DFT results

Compound & Space group & Method & Result \\
\hline
Sc8AsSe4S3 & R-3m & r²SCAN & mean Bader basin volume V_Bader of Sc 11.2 Å3; mean Bader basin volume V_Bader of As 28.7 Å3; mean Bader basin volume V_Bader of Se 29.1 Å3; mean Bader basin volume V_Bader of S 25.2 Å3 \\
YSc2Pt3 & P4/mmm & r²SCAN & mean Bader basin volume V_Bader of Y 14.5 Å3; mean Bader basin volume V_Bader of Sc 10.1 Å3; mean Bader basin volume V_Bader of Pt 26.1 Å3 \\
Rb3TbY2S6 & C2/m & r2SCAN+rVV10 & mean Bader basin volume V_Bader of Rb 27.1 Å3; mean Bader basin volume V_Bader of Tb 16.3 Å3; mean Bader basin volume V_Bader of Y 14.6 Å3; mean Bader basin volume V_Bader of S 32.9 Å3 \\
ZnHfN2 & P3m1 & r²SCAN & mean Bader basin volume V_Bader of Zn 11.0 Å3; mean Bader basin volume V_Bader of Hf 10.3 Å3; mean Bader basin volume V_Bader of N 13.4 Å3 \\
Sr3Mg7Ag4 & C2/m & r²SCAN & mean Bader basin volume V_Bader of Sr 21.6 Å3; mean Bader basin volume V_Bader of Mg 14.3 Å3; mean Bader basin volume V_Bader of Ag 48.4 Å3 \\
PrNi2Ge2 & I4/mmm & r²SCAN & mean Bader basin volume V_Bader of Pr 19.6 Å3; mean Bader basin volume V_Bader of Ni 14.0 Å3; mean Bader basin volume V_Bader of Ge 18.4 Å3 \\
PdCu2Ga3 & Pmc21 & r²SCAN & mean Bader basin volume V_Bader of Pd 17.4 Å3; mean Bader basin volume V_Bader of Cu 13.0 Å3; mean Bader basin volume V_Bader of Ga 13.9 Å3 \\
Cs3La2PuSe6 & C2/m & r2SCAN+rVV10 & mean Bader basin volume V_Bader of Cs 38.8 Å3; mean Bader basin volume V_Bader of La 22.5 Å3; mean Bader basin volume V_Bader of Pu 22.3 Å3; mean Bader basin volume V_Bader of Se 39.5 Å3 \\
La6PdGe2 & P-62m & r²SCAN & mean Bader basin volume V_Bader of La 27.3 Å3; mean Bader basin volume V_Bader of Pd 32.0 Å3; mean Bader basin volume V_Bader of Ge 34.2 Å3 \\
Y8As3PTe3 & R-3m & r2SCAN+rVV10 & mean Bader basin volume V_Bader of Y 19.1 Å3; mean Bader basin volume V_Bader of As 35.0 Å3; mean Bader basin volume V_Bader of P 31.7 Å3; mean Bader basin volume V_Bader of Te 41.1 Å3 \\
HfVCu2Ge4 & P4mm & r²SCAN & mean Bader basin volume V_Bader of Hf 13.8 Å3; mean Bader basin volume V_Bader of V 11.0 Å3; mean Bader basin volume V_Bader of Cu 12.4 Å3; mean Bader basin volume V_Bader of Ge 17.7 Å3 \\
CmI2Cl & C2/m & r2SCAN+rVV10 & average Bader volume of Cm 20.6 Å3; mean Bader basin volume V_Bader of I 51.4 Å3; mean Bader basin volume V_Bader of Cl 34.8 Å3 \\
Ta2Ni3Pd4 & C2/m & r²SCAN & mean Bader basin volume V_Bader of Ta 12.9 Å3; mean Bader basin volume V_Bader of Ni 12.0 Å3; mean Bader basin volume V_Bader of Pd 15.7 Å3 \\
K2ICl & R-3m & r2SCAN+rVV10 & mean Bader basin volume V_Bader of K 22.2 Å3; mean Bader basin volume V_Bader of I 58.6 Å3; mean Bader basin volume V_Bader of Cl 41.4 Å3 \\
Cs2ZrGe2O7 & C2/c & r²SCAN & mean Bader basin volume V_Bader of Cs 31.0 Å3; mean Bader basin volume V_Bader of Zr 10.2 Å3; mean Bader basin volume V_Bader of Ge 7.8 Å3; mean Bader basin volume V_Bader of O 15.7 Å3 \\
Na4Pd3O8 & R-3m & r²SCAN & mean Bader basin volume V_Bader of Na 8.6 Å3; mean Bader basin volume V_Bader of Pd 11.5 Å3; mean Bader basin volume V_Bader of O 14.4 Å3 \\
Y5Pd4Ga & P4/mmm & r²SCAN & mean Bader basin volume V_Bader of Y 15.8 Å3; mean Bader basin volume V_Bader of Pd 27.5 Å3; mean Bader basin volume V_Bader of Ga 28.0 Å3 \\
La3Ge6N11 & P4bm & r²SCAN & mean Bader basin volume V_Bader of La 19.8 Å3; mean Bader basin volume V_Bader of Ge 8.8 Å3; mean Bader basin volume V_Bader of N 15.6 Å3 \\
Ni4PdPt3 & P4mm & r²SCAN & mean Bader basin volume V_Bader of Ni 10.2 Å3; mean Bader basin volume V_Bader of Pd 14.5 Å3; mean Bader basin volume V_Bader of Pt 16.3 Å3 \\
Au2GeBi2 & P-1 & r²SCAN & mean Bader basin volume V_Bader of Au 24.6 Å3; mean Bader basin volume V_Bader of Ge 18.1 Å3; mean Bader basin volume V_Bader of Bi 27.6 Å3 \\
Cs2(AsF6)Cl & R-3m & r²SCAN & mean Bader basin volume V_Bader of Cs 38.5 Å3; mean Bader basin volume V_Bader of As 5.0 Å3; mean Bader basin volume V_Bader of Cl 42.1 Å3; mean Bader basin volume V_Bader of F 15.4 Å3 \\
Nb2O3 & C2/c & r²SCAN & mean Bader basin volume V_Bader of Nb 11.3 Å3; mean Bader basin volume V_Bader of O 11.3 Å3 \\
CsBC3ClF9 & P213 & r²SCAN & mean Bader basin volume V_Bader of Cs 36.6 Å3; mean Bader basin volume V_Bader of B 2.2 Å3; mean Bader basin volume V_Bader of C 4.8 Å3; mean Bader basin volume V_Bader of Cl 31.4 Å3; mean Bader basin volume V_Bader of F 15.3 Å3 \\
VSbSe3 & Pnma & r2SCAN+rVV10 & mean Bader basin volume V_Bader of V 10.7 Å3; mean Bader basin volume V_Bader of Sb 24.4 Å3; mean Bader basin volume V_Bader of Se 27.9 Å3 \\
LiCuPa2S5 & Cmc21 & r²SCAN & mean Bader basin volume V_Bader of Li 3.6 Å3; mean Bader basin volume V_Bader of Cu 12.2 Å3; mean Bader basin volume V_Bader of Pa 19.1 Å3; mean Bader basin volume V_Bader of S 23.0 Å3 \\
Sc4PS2 & Cmcm & r²SCAN & mean Bader basin volume V_Bader of Sc 12.7 Å3; mean Bader basin volume V_Bader of P 30.5 Å3; mean Bader basin volume V_Bader of S 24.8 Å3 \\
FrHCl6 & C2/m & r2SCAN+rVV10 & mean Bader basin volume V_Bader of Fr 42.1 Å3; mean Bader basin volume V_Bader of H 2.4 Å3; mean Bader basin volume V_Bader of Cl 30.0 Å3 \\
Ag5Au & Cmmm & r²SCAN & mean Bader basin volume V_Bader of Ag 16.8 Å3; mean Bader basin volume V_Bader of Au 19.9 Å3 \\
CoIr & C2/m & r²SCAN & mean Bader basin volume V_Bader of Co 9.9 Å3; mean Bader basin volume V_Bader of Ir 15.7 Å3 \\
CaMg2Ag2Sn2 & R-3m & r²SCAN & mean Bader basin volume V_Bader of Ca 16.0 Å3; mean Bader basin volume V_Bader of Mg 6.9 Å3; mean Bader basin volume V_Bader of Ag 27.2 Å3; mean Bader basin volume V_Bader of Sn 38.7 Å3 \\
NiPt2Zn & Cmmm & r²SCAN & mean Bader basin volume V_Bader of Ni 10.2 Å3; mean Bader basin volume V_Bader of Pt 17.2 Å3; mean Bader basin volume V_Bader of Zn 9.7 Å3 \\
Sc6NiZn5 & Cmmm & r²SCAN & mean Bader basin volume V_Bader of Sc 12.0 Å3; mean Bader basin volume V_Bader of Ni 24.3 Å3; mean Bader basin volume V_Bader of Zn 23.8 Å3 \\